We ran LDA+U on Pb2TiVO6 (No. 123) and found that its magnetic moment is 0.10 Bohr magnetons per atom.
When Mn3NiN (P4/mmm) is calculated with DFT (r2SCAN), the magnetic moment is 2.12 Bohr magnetons per atom.
We ran PBE+D3(BJ) on VReS4 (No. 164) and found that its magnetic moment is 0.10 Bohr magnetons per atom.
When Cr2PtP (No. 5) is calculated with DFT (PBE), the magnetic moment is 0.00 Bohr magnetons per atom.
When AuCrO2 (No. 12) is calculated with DFT (r2SCAN), the magnetic moment is 0.00 Bohr magnetons per atom.
When CaAgCoAs2 (No. 119) is calculated with optB88-vdW, the magnetic moment is 0.00 Bohr magnetons per atom.
When MoSnPt2S8 (No. 12) is calculated with DFT (PBEsol), the magnetic moment is 0.12 Bohr magnetons per atom.
We ran AM05 on L12 Fe3Ga and found that its magnetic moment is 1.74 Bohr magnetons per atom.
We ran DFT (r2SCAN) on Ni9Al2Ge (No. 123) (+0.75% (100) biaxial strain) and found that its magnetic moment is 0.18 Bohr magnetons per atom.
When MoVTe4 (P-6m2) (-0.75% biaxial strain in the (0001) plane) is calculated with DFT (PBEsol), the magnetic moment is 0.14 Bohr magnetons per atom.
We ran DFT (PBE) on CrVO3 (R3c) and found that its magnetic moment is 0.00 Bohr magnetons per atom.
We ran DFT (r2SCAN) on Co4GaGe3 (R3) and found that its magnetic moment is 0.38 Bohr magnetons per atom.
When spinel zinc manganese oxide is calculated with DFT (PBEsol), the magnetic moment is 0.00 Bohr magnetons per atom.
We ran WC on MnFe2 (No. 164) (-1.5% (0001) biaxial strain) and found that its magnetic moment is 1.66 Bohr magnetons per atom.
We ran DFT (PBEsol) on Li2Ce (No. 227) and found that its magnetic moment is 0.61 Bohr magnetons per atom.
As measured, BiFeO3 (perovskite) has a saturation moment per atom of 0.01 μB (in a saturating field, 5 K, weak ferromagnetism of canted antiferromagnet, epitaxial film, SQUID magnetometry). We ran DFT (PBEsol) on BiFeO3 (bismuth iron oxide) (No. 161) and found that its magnetic moment is 0.54 Bohr magnetons per atom.
When Ti2CrN3 (No. 164) (under +2.25% shear between [1-100] and [0001]) is calculated with DFT-LDA, the magnetic moment is 0.35 Bohr magnetons per atom.
We ran PBE+U on NaLuVO4 (No. 57) and found that its magnetic moment is 0.00 Bohr magnetons per atom.
We ran DFT (r2SCAN) on Pb2CoF6 (Cmce) and found that its magnetic moment is 0.33 Bohr magnetons per atom.
When AuNi6Al (No. 123) is calculated with DFT (PBE), the magnetic moment is 0.23 Bohr magnetons per atom.
When PdCrO2 (No. 12) (uniaxial [010] strain of -1.5%) is calculated with revPBE, the magnetic moment is 0.00 Bohr magnetons per atom.
We ran DFT (PBEsol) on V3CrO8 (No. 65) (+1% (001) biaxial strain) and found that its magnetic moment is 0.41 Bohr magnetons per atom.
When antiperovskite Co3InN (uniaxial [111] strain of -2%) is calculated with DFT (PBE), the magnetic moment is 0.57 Bohr magnetons per atom.
When AlVO2Se2 (Cmmm) (on the lattice of AlTaO2Se2) is calculated with DFT (PBEsol), the magnetic moment is 0.16 Bohr magnetons per atom.
When Mo3Fe3Ga2C2 (No. 115) is calculated with WC, the magnetic moment is 0.48 Bohr magnetons per atom.
When VO2 (Pnma) is calculated with LAK, the magnetic moment is 0.33 Bohr magnetons per atom.
When Fe2CoNiB4 (No. 6) (-0.5% (100) biaxial strain) is calculated with DFT (PBE), the magnetic moment is 0.16 Bohr magnetons per atom.
We ran DFT (PBE) on SrCaRu2O6 (No. 121) and found that its magnetic moment is 0.35 Bohr magnetons per atom.
We ran PBE+U on Gd2Au2GaBi (No. 187) and found that its magnetic moment is 2.49 Bohr magnetons per atom.
We ran DFT (PBEsol) on CrMnPGe (No. 8) (remark: doubtful) and found that its magnetic moment is 0.00 Bohr magnetons per atom.
In experiments on unstrained Co (hexagonal, P63/mmc), the saturation moment per atom is 1.71 μB (low temperature). We ran DFT (PBE) on hcp Co (P63/mmc) (-1.5% biaxial strain in the (0001) plane) and found that its magnetic moment is 1.57 Bohr magnetons per atom.
We ran PBE+U on CaCdCr2O6 (No. 26) and found that its magnetic moment is 0.40 Bohr magnetons per atom.